First-principles data

Calculations on atomic N adsorbed on bare θ-TaN(0001), ending in Ta (θ = 1.12 nm⁻²) with r2SCAN+rVV10 (remark: the surface is metastable, as it has a lower form) yield a shortest bond from adsorbate N to surface Ta of 2.01 Å.

Calculations on NH$_{2}$ on clean Ta(110) (molecular adsorption, coverage 0.81 nm⁻²) with rev-vdW-DF2 yield a shortest bond from adsorbate N to surface Ta of 2.25 Å.